DFT results

Within LAK on r2SCAN geometries, SiGe (F-43m) with Tl replacing 1.56% of the Ge atoms (3.7×10²⁰ cm⁻³) (long-range-ordered alloy, regularly spaced neutral dopants, constrained to the pristine r2SCAN cell, no SO coupling) (remark: not checked against measurements) is found to have a hole Fermi energy Ev − EF of the undoped host at equal hole density in the rigid-band approximation of 0.187 eV and a rigid-band density of states at the Fermi level of the undoped host at the same hole concentration of 3.1e+21 per eV per cm³. the dissociation of adsorbed Al(N(CH3)2)2F into adsorbed Al(N(CH3)2)F and N(CH3)2 on Al-terminated RuAl(100) was studied in harmonic transition-state theory on rev-vdW-DF2 (remark: this method missed its lab check on barriers), where its log10(kf/s⁻¹) at 200 °C equals 0.0, its log10(kf/s⁻¹) at 300 °C equals 2.4, its log10(kf/s⁻¹) at 400 °C equals 4.1, its log10 of the backward rate constant in site⁻¹ s⁻¹ at 300 °C and unit coverages equals 10.8 and its log10 of the reactive uptake coefficient per gas-surface collision at T = 300 °C equals 0.0. N on Al's site in wurtzite AlN (P63mc) (net spin 1 μB at charge -1 and 2 μB at charge -2) was studied in r2SCAN meta-GGA (remark: one vibration describes it poorly; from an extrapolated curve; such values missed their lab check), where its Huang-Rhys parameter for charge state -2, from the relaxed geometry of charge state -1 equals 100. the reaction WO2Cl2(g) + 10 SiH3Cl(g) → WSi2(s) + 6 SiCl2(g) + 2 SiO(g) + 15 H2(g) was studied in ωB97M-V with measured sublimation enthalpies and rev-vdW-DF2's formation energy of the solid (remark: this method missed its lab check), where its reaction enthalpy at 298 K equals 7.80 eV.